Simulation summary

We ran GGA-PBEsol on CoNi5Si3 (Amm2) and found that its formation energy per atom is -0.59 eV/atom.
When YTiNbIr2 (I-4m2) is calculated with HSE06 hybrid DFT, the formation energy per atom is -0.85 eV/atom.
We ran MACE-MPA-0+D3(BJ) (machine-learned potential) on Ca3LaNP2 (Immm) and found that its formation energy per atom is -1.24 eV/atom.
When PbAs (P-3m1) is calculated with vdW-DF-cx (remark: doubtful: it includes the strain energy of another functional's geometry), the formation energy per atom is 0.20 eV/atom.
When Sr3MgFe2O9 (P3m1) is calculated with GGA-PBEsol, the formation energy per atom is -2.17 eV/atom.
We ran HSE06 hybrid DFT on HfTi3N2 (P4mm) and found that its formation energy per atom is -1.27 eV/atom.
When Li2GeO3 (Cmc21) is calculated with PBEsol+D3(BJ) (remark: doubtful: it includes the strain energy of another functional's geometry), the formation energy per atom is -2.04 eV/atom.
When Hf2GaN (R3m) is calculated with RPA@PBEsol (remark: doubtful: it includes the strain energy of another functional's geometry), the formation energy per atom is -1.08 eV/atom.
When CsCuF4 (P4/mmm) is calculated with GGA-PBEsol, the formation energy per atom is -1.94 eV/atom.
We ran r²SCAN+rVV10 on RhCu5 (R32) and found that its formation energy per atom is 0.03 eV/atom.
We ran GGA-PBEsol on Ag3PSe4 (P-43m) and found that its formation energy per atom is -0.02 eV/atom.
We ran GGA-PBEsol on Cd3Zn2Se2Te3 (R3m) and found that its formation energy per atom is -0.45 eV/atom.